| Compound | Symmetry | System | Functional | Result |
|---|---|---|---|---|
| monoclinic NaAuBaTeSe | No. 3 | -1.6% uniaxial strain along [010] | hybrid DFT (HSE06) | computed E_gap 2.7 eV |
| cubic Li₃N (lithium nitride) | No. 221 | +3% uniaxial strain along [001], other dimensions held | PET-MAD-S 1.6+D3(BJ) (machine-learned potential) | strain-induced change in total energy 4.464 meV atom⁻¹; σ (uniaxial, tension positive) 3.226 GPa |